When L12 TiNi3 (space group Pm-3m) is calculated with DFT (PBEsol), the lowest q = 0 optical phonon frequency ν_opt (minus sign if imaginary) is 204.8 1/cm.

We ran DFT (PBE) on LaAlTa₂O₈ (space group #5) (ε_biax = +2% in the (100) plane, all other strains zero) and found that its conduction-band effective mass is 1.07 m₀.

When PbSnAs₂ (space group #160) is calculated with PBEsol+D3(BJ), the electronic DOS in a window of about ±0.2 eV centered on the Fermi energy is 0.475 states/eV per atom.

When Ga4As3P (space group P-43m) is calculated with DFT (PBE), the G_VRH is 41.94 GPa, the Young's modulus E in the Hill approximation is 103.9 GPa, the second-order elastic constant C11 is 106.0 GPa, the second-order elastic constant C12 is 46.54 GPa and the second-order elastic constant C44 is 52.83 GPa.